First-principles data

a-InGaZnO4, In atom (with a share of the trapped electrons; neighbours O at 2.15, 2.20, 2.35 and 2.37 Å; nearest metal Zn at 2.88 Å; 1.84 Å from the defect) at an O vacancy (charge 0; the missing O was bonded to 2 In and 1 Zn; nearest metals Zn at 1.7 Å, In at 1.8 Å, In at 2.2 Å, Zn at 2.7 Å and Zn at 3.1 Å) by r²SCAN (remark: such values missed their lab check, which had only other elements; a learned potential made the glass) -> C_Q(¹¹⁵In) 285 MHz, η (EFG) 0.63
non-crystalline In–Ga–Zn oxide with [In]:[Ga]:[Zn] = 3:1:2, In atom (bonded to 5 O; 3.81 Å from the defect) at interstitial H (charge -1; as H on metal; nearest metals In at 1.7 Å, Ga at 1.9 Å, Zn at 2.9 Å, Ga at 3.0 Å and Ga at 3.2 Å) by LAK on r²SCAN geometries (remark: such values missed their lab check, which had only other elements; a learned potential made the glass; usually not the lowest form at this charge) -> C_Q(¹¹⁵In) -134 MHz
amorphous In-Ga-Zn oxide (In:Ga:Zn = 4:1:1), In atom (bonded to 5 O; 3.09 Å from the defect) at interstitial H (charge -1; as H on metal; nearest metals In at 1.7 Å, In at 2.1 Å, In at 3.1 Å, Ga at 3.2 Å and Ga at 3.4 Å) by LAK on r²SCAN geometries (remark: such values missed their lab check, which had only other elements; a learned potential made the glass; usually not the lowest form at this charge) -> C_Q(¹¹⁵In) 221 MHz
amorphous In-Ga-Zn oxide (In:Ga:Zn = 2:1:1), In atom (bonded to 5 O and 1 H; to 5 O without the defect; 2.13 Å from the defect) at interstitial H (charge -1; as H on metal; nearest metals In at 1.7 Å, In at 2.1 Å, Zn at 2.5 Å, In at 3.2 Å and In at 3.4 Å) by HSE06 on r²SCAN geometries (remark: such values missed their lab check, which had only other elements; a learned potential made the glass; usually not the lowest form at this charge; includes a lasting rearrangement of the glass) -> C_Q(¹¹⁵In) 316 MHz
non-crystalline In–Ga–Zn oxide with [In]:[Ga]:[Zn] = 4:2:3, In atom (bonded to 5 O; 2.68 Å from the defect) at an O vacancy (charge +2; the missing O was bonded to 2 In, 1 Ga and 1 Zn; nearest metals Zn at 1.8 Å, Ga at 2.5 Å, In at 2.6 Å, In at 2.7 Å and Zn at 3.5 Å) by r²SCAN (remark: such values missed their lab check, which had only other elements; a learned potential made the glass; the structure isn't a minimum in HSE06) -> C_Q(¹¹⁵In) 340 MHz, η (EFG) 0.21